First-principles data

Q: What does RPBE ΔSCF on r2SCAN+rVV10 geometries give for an O atom (in CO; bonded to C) of the adsorbed product of the step Mo(CO)6 → Mo(CO)5* + CO* on clean Co(0001) (surface concentration Γ = 1.19 nm⁻²) (remark: not checked against measurements; the product may have lower forms)?
A: The O 1s XPS chemical shift (work function of the adsorbate-free surface added) from O bound to C in gas-phase molybdenum hexacarbonyl is -4.12 eV.

Task: estimate the HSE06 ΔSCF on r2SCAN geometries result for the aluminum–magnesium complex (Al<sub>Ti</sub>–Mg<sub>Ti</sub>) in rutile (TiO<sub>2</sub>) (charge -3, atom: O with 1 Ti at 1.79 Å, 1 Al at 1.87 Å and 1 Mg at 2.03 Å, 1.9 Å from the defect) (remark: such values missed their lab check).
Answer: O 1s core-level shift relative to the perfect crystal -0.29 eV

Task: estimate the r2SCAN ΔSCF result for the O atom (of those within 4 Å) whose 1s level changes most at an O vacancy holding one H (charge +1) in a-In–Ga–Zn–O with cation ratio In:Ga:Zn = 1:3:6 (remark: not checked against measurements; a learned potential made the glass; without the cell's charged background, about 0.2 eV higher per unit of positive charge; some sites include a lasting rearrangement of the glass).
Answer: ΔE<sub>B</sub>(O 1s) relative to the O average in the defect-free film (mean of 24 sites) 0.23 eV, lowest O 1s core-level shift among 24 sites, relative to the mean O 1s binding energy of the defect-free film -0.54 eV, highest of 24 site-resolved oxygen 1s binding-energy shifts, with the oxygen mean in the defect-free film taken as zero 0.93 eV, relative O 1s binding energy (O mean in the defect-free film set to zero), mean across the 4 sites with 2 Ga + 1 Zn coordination 0.41 eV, relative O 1s binding energy (O mean in the defect-free film set to zero), mean across the 5 sites with 1 Ga + 2 Zn coordination 0.01 eV and relative O 1s binding energy (O mean in the defect-free film set to zero), mean across the 8 sites with 1 Ga + 3 Zn coordination 0.34 eV

Q: What does HSE06 ΔSCF on r2SCAN geometries give for the zirconium–potassium complex (Zr<sub>Si</sub>–K<sub>i</sub>) in quartz (SiO<sub>2</sub>) (P3<sub>2</sub>21) (charge +1, atom: O with 1 Si at 1.61 Å, 1 Zr at 1.96 Å and 1 K at 2.96 Å, 2.0 Å from the defect) (remark: such values missed their lab check)?
A: The O 1s core-level shift relative to the perfect crystal is -0.12 eV.

Q: What does HSE06 ΔSCF on r2SCAN geometries give for the magnesium–tungsten complex (Mg<sub>Hf</sub>–W<sub>Hf</sub>) in ordered Hf<sub>0.5</sub>Zr<sub>0.5</sub>O<sub>2</sub> (Pc) (polar orthorhombic phase, Hf and Zr in alternate (001) planes, charge 0, atom: O with 1 W at 1.79 Å, 1 Zr at 2.33 Å and 1 Mg at 2.44 Å, 1.8 Å from the defect) (remark: such values missed their lab check)?
A: The ΔE<sub>B</sub>(O 1s) relative to the same site in the perfect lattice is 1.01 eV and the O 1s BE shift referenced to the mean over O sites in the pristine host is 0.77 eV.

Q: What does r2SCAN ΔSCF give for an O atom (of a hydroxyl; neighbours Ga at 1.89 Å (which has 4 O), Ga at 2.14 Å (5 O); H at 0.979 Å; 0.98 Å from the defect) at interstitial H (charge +1; as a hydroxyl; nearest metals Ga at 2.3 Å, Ga at 2.6 Å, Ga at 2.7 Å, Ga at 3.1 Å and Ga at 3.3 Å) in amorphous gallium-zinc oxide (2:1 Ga:Zn) (remark: a learned potential made the glass; includes a lasting rearrangement of the glass; without the cell's charged background, about 0.2 eV higher per unit of positive charge)?
A: The XPS chemical shift ΔE<sub>b</sub> of the O 1s level relative to its mean in the defect-free film is 1.22 eV.

Task: estimate the r2SCAN ΔSCF on r2SCAN+rVV10 geometries result for an O atom (bonded to H and C; donating an H bond to O) of intact adsorbed acetylacetone (enol) on clean diamond(100) in the symmetric-dimer (2×1) structure (surface concentration Γ = 0.99 nm⁻²) (remark: not checked against measurements; at best metastable, as a reacted form is lower).
Answer: O 1s BE shift vs. O bound to H and C in Hacac vapor -1.27 eV, initial-state part of the O 1s shift (relative to O bonded to H and C in gaseous Hacac) -0.21 eV and final-state (screening) part of the O 1s shift (relative to O bonded to H and C in gaseous Hacac) -1.06 eV

Task: estimate the PBEsol ΔSCF on HSE06 geometries result for an O atom (bonded to 3 Al at 1.71 to 1.86 Å; 5.0 Å from the defect's centre; 5.1 Å into the amorphous Al2O3 from the interface at the Ga face (0001) of Al0.25Ga0.75N) at an O vacancy (charge 0; 3.6 Å into the amorphous Al2O3 from the interface at the Ga face (0001) of Al0.25Ga0.75N) in a stack of Al2O3 on Al0.25Ga0.75N(0001) (remark: atoms' shifts narrowly missed their lab check; one small model of the interface; the glass has partly ordered).
Answer: O 1s binding energy shift relative to the average inside the defect-free amorphous Al<sub>2</sub>O<sub>3</sub> -0.43 eV, initial-state part of ΔE<sub>B</sub>(O 1s) w.r.t. the mean E<sub>B</sub> of interior sites in amorphous Al<sub>2</sub>O<sub>3</sub> with the defect absent -0.67 eV and O 1s final-state shift, referenced to the mean peak position in the interior of the pristine amorphous Al<sub>2</sub>O<sub>3</sub> 0.24 eV

Task: estimate the r2SCAN ΔSCF on HSE06+D3(BJ) geometries result for an O atom (bonded to 3 Hf at 1.99 to 2.08 Å; 4.4 Å from the defect's centre; 4.1 Å into the amorphous HfO2 from the other interface) at an O vacancy (charge 0; 6.2 Å into the amorphous HfO2 from the interface) in a stack of amorphous HfO<sub>2</sub> on single-layer WS<sub>2</sub> (remark: atoms' shifts narrowly missed their lab check; one small model of the interface).
Answer: O 1s binding energy shift relative to the average inside the defect-free amorphous HfO<sub>2</sub> -0.26 eV

Task: estimate the PBEsol ΔSCF on r2SCAN geometries result for the vacancy–hydrogen complex (V<sub>O</sub>–H<sub>i</sub>) in Cu<sub>2</sub>O (Pn-3m) (charge +1, atom: O with 4 Cu at 1.84 to 1.85 Å, 3.6 Å from the defect) (remark: such values missed their lab check; the H fills the vacancy).
Answer: O 1s core-level shift relative to the perfect crystal 0.46 eV

Task: estimate the PBEsol ΔSCF on r2SCAN geometries result for F on O's site next to Si on La's site in hexagonal La2O3 (P-3m1) (charge +2, on the O site with 6 La at 2.73 Å, atom: O with 1 Si at 1.65 Å and 3 La at 2.65 to 2.85 Å, 1.7 Å from the defect) (remark: such values missed their lab check).
Answer: ΔE<sub>B</sub>(O 1s) relative to the same site in the perfect lattice 1.15 eV and O 1s BE shift referenced to the mean over O sites in the pristine host 1.28 eV

Task: estimate the LAK ΔSCF on r2SCAN geometries result for an O atom (of a hydroxyl; neighbours Ga at 1.87 Å (which has 4 O), Ga at 1.98 Å (5 O); H at 0.967 Å; 0.97 Å from the defect) at interstitial H (charge +1; as a hydroxyl; nearest metals Ga at 2.4 Å, Ga at 2.4 Å, Ga at 2.8 Å, Ga at 3.0 Å and Ga at 3.3 Å) in amorphous Ga2O3 (remark: a learned potential made the glass; without the cell's charged background, about 0.2 eV higher per unit of positive charge).
Answer: XPS chemical shift ΔE<sub>b</sub> of the O 1s level relative to its mean in the defect-free film 1.88 eV